* AgAu₄Ni [No. 123]: MACE-MPA-0 (machine-learned potential) incompressibility 125 GPa
* CuGe₂MnSc [No. 119]: HSE06 (remark: doubtful) incompressibility 94 GPa